Si₆Sn₅Ge [P31m] / r2SCANh (remark: doubtful: it includes the strain energy of another functional's geometry) / energy relative to the composition-weighted average of SiSn and SiGe in their P63mc forms 11.93 meV/atom